bare amorphous Al2O3, recoil ejection of O from the surface, kick along the outward normal to the O atom, which has 2 O-Al bonds to the surface and is outermost, 1.11 nm² cell at 0 K, one trajectory after a recoil of 11.21 eV; r2SCAN molecular dynamics (remark: a learned potential made the glass); kinetic energy of the O along the normal (at 56.4 fs): 1.06 eV; kinetic energy of the O along the normal (at 71.29 fs): 0.81 eV; kinetic energy of the O along the normal (at 89.53 fs): 0.66 eV